DFT results

## Sc2CoAl3 in P63/mmc, neutral Co-on-Sc antisite, 36-atom cell
DFT (r2SCAN) results
average outward movement of the atoms coordinating the defect site: -0.044 angstrom
greatest distance moved by any host atom: 0.133 angstrom

## La3ZrSb5 in P63/mcm, neutral antimony vacancy (7-fold site), 36-atom cell
DFT (r2SCAN) results
average outward movement of the atoms coordinating the defect site: 0.119 angstrom
greatest distance moved by any host atom: 0.179 angstrom

## Al3N2As in P3m1, neutral As vacancy (site 2 of 2), 48-atom cell
DFT (r2SCAN) results
average outward movement of the atoms coordinating the defect site: -0.325 angstrom
greatest distance moved by any host atom: 0.376 angstrom

## Sc2IrAl in P4/mmm, neutral scandium on the aluminum site, 32-atom cell
DFT (r2SCAN) results
average outward movement of the atoms coordinating the defect site: 0.008 angstrom
greatest distance moved by any host atom: 0.102 angstrom

## SnGe2SSe2 in P1, neutral sulfur on the selenium site (site 3 of 4), 36-atom cell
DFT (PBEsol) results
average outward movement of the atoms coordinating the defect site: -0.054 angstrom
greatest distance moved by any host atom: 0.112 angstrom

## FePt2Ni5 in Cmmm, neutral iron vacancy, 32-atom cell
DFT (PBEsol) results
average outward movement of the atoms coordinating the defect site: -0.017 angstrom
greatest distance moved by any host atom: 0.061 angstrom

## Ba2YB2O6Cl in P21/m, neutral boron vacancy (site 1 of 2), 48-atom cell
DFT (r2SCAN) results
average outward movement of the atoms coordinating the defect site: -0.043 angstrom
greatest distance moved by any host atom: 0.589 angstrom

## Ca5NbN4F2 in Amm2, neutral fluorine vacancy, 36-atom cell
DFT (r2SCAN) results
average outward movement of the atoms coordinating the defect site: 0.079 angstrom
greatest distance moved by any host atom: 0.584 angstrom

## Mg6IrPd2 in P-3m1, neutral magnesium vacancy (next to 3 Ir, 7 Mg and 4 Pd), 36-atom cell
DFT (r2SCAN) results
average outward movement of the atoms coordinating the defect site: -0.204 angstrom
greatest distance moved by any host atom: 2.785 angstrom

## GaAlSeS in P3m1, neutral sulfur on the selenium site, 36-atom cell
r2SCAN+D3(BJ) results
average outward movement of the atoms coordinating the defect site: -0.039 angstrom
greatest distance moved by any host atom: 0.044 angstrom

## InGa4Al2As7 in R3m, neutral arsenic vacancy (site 2 of 7), 42-atom cell
DFT (r2SCAN) results
average outward movement of the atoms coordinating the defect site: -0.232 angstrom
greatest distance moved by any host atom: 0.538 angstrom

## Ti5Te in Cmmm, neutral titanium vacancy (site 2 of 3), 36-atom cell
DFT (r2SCAN) results
average outward movement of the atoms coordinating the defect site: -0.024 angstrom
greatest distance moved by any host atom: 0.209 angstrom

## Cd3Zn2S3Te2 in I-4m2, neutral zinc vacancy, 30-atom cell
DFT (r2SCAN) results
average outward movement of the atoms coordinating the defect site: -0.062 angstrom
greatest distance moved by any host atom: 0.268 angstrom

## ZrGe2Si3N8 in Cc, neutral silicon on the germanium site (site 2 of 2), 28-atom cell
hybrid DFT (HSE06) results
average outward movement of the atoms coordinating the defect site: -0.086 angstrom
greatest distance moved by any host atom: 0.102 angstrom

## ZrTiGe2O8 in Cm, neutral oxygen vacancy (site 2 of 8), 36-atom cell
hybrid DFT (HSE06) results
average outward movement of the atoms coordinating the defect site: 0.235 angstrom
greatest distance moved by any host atom: 1.139 angstrom

## Cd4HgZn3Se8 in P3m1, neutral Cd vacancy (site 4 of 4), 48-atom cell
DFT (r2SCAN) results
average outward movement of the atoms coordinating the defect site: -0.272 angstrom
greatest distance moved by any host atom: 0.306 angstrom